DFT results

Calculations on Ge on Si's site next to N on Si's site in diamond cubic Si (Fd-3m) (charge 0, spin 1/2, about C3v symmetry, nucleus: Si with 4 Si at 2.35 to 2.36 Å, 5.86 Å from the atom with the most spin, mean of 3 alike) with PBEsol on HSE06 geometries (remark: sensitive to the k-mesh; the isotropic part lacks core polarization) yield an isotropic ²⁹Si hyperfine coupling a of -18.8 MHz and an axial ²⁹Si hyperfine coupling b (A∥ = a + 2b) of -1.88 MHz.